Calculated properties

| Crystal | Case | Functional | WF [eV] |
|---|---|---|---|
| TiMoSe₄ | 2D sheet | r2SCAN+rVV10 | 5.84 |
| MgRuGa | slab model of the (100) surface, roughly 10 angstroms thick, using the ordered phase's crystallographic axes | PBEsol | 4.26 |